| formula | system | functional | remark | Bader charge on the attacked Ta atom [e] | q_Bader(leaving N) [e] |
|---|---|---|---|---|---|
| non-crystalline Ta3N5 | reaction Ta-N + HBr → Ta-Br + H-N of one molecule with one Ta-N bond, before the molecule arrives, at one 1.9 Å bond selected for its low-energy transition state, attacked Ta coordinated to 6 N, leaving N to 2 Ta at 145° to that bond | r2SCAN+rVV10 | a learned potential made the glass | 2.60 | -1.31 |